Simulation summary

At the MS-B86bl level, a neutral interstitial H atom in SnPd$_2$Te$_3$Se$_3$ (space group #8) (27-atom cell, from the pure elements) (remark: doubtful: it includes the strain energy of another functional's geometry) shows a formation enthalpy of 0.76 eV.
According to r2SCAN+rVV10, a neutral Tc-on-Cl antisite defect in TcCoCl$_6$ (space group #162) (24-atom cell, from the pure elements) (remark: doubtful) has a formation enthalpy of 4.63 eV.